formula; space group; system; functional; substitution energy [eV]
tetragonal WCo2Si2; I4/mmm, tetragonal; Nb dopant on a W site (NbW), 1 in 5; PET-OMat-S (machine-learned potential); -1.88